orthorhombic Tb$_{2}$AgSi$_{3}$ [No. 69], (010) slab by r²SCAN -> surface formation energy 1.29 J/m^2
rhombohedral Nb$_{3}$W$_{5}$ [No. 166] by r²SCAN -> formation enthalpy -0.06 eV atom⁻¹
orthorhombic Cd$_{3}$Zn$_{2}$TeSe$_{4}$ [No. 44], substitutional Mo on the Cd site by the study of a defect in HSE06 (with r²SCAN+rVV10's lattice and size correction) -> E$_{C}$ − E$_{D}$ (HSE06) 0.19 eV, HSE06 ionization energy of the deepest defect level, measured from the nearer band edge 0.19 eV
orthorhombic Sc$_{6}$GeS$_{4}$ [No. 63] by r²SCAN -> bulk modulus 97 GPa
Li3Ag3Sn [P63/m], (0001) surface by the study of adsorption in HSE06 (starting from r²SCAN+rVV10's structures) -> ΔE_H* (HSE06) -0.33 eV
monoclinic Fe$_{2}$VSe$_{3}$ [No. 11], scheme: MBD-FI, parts: layers by HSE06 without dispersion (on r²SCAN+rVV10's structures) -> HSE06 interlayer binding energy without van der Waals correction -3.0 meV/Å²
Ni2CrSe4 [C2/m] by r²SCAN -> formation enthalpy -0.48 eV atom⁻¹
orthorhombic LaPO [No. 63], (041) slab by r²SCAN (remark: perhaps lowered by a distortion) -> surface formation energy 0.68 J/m^2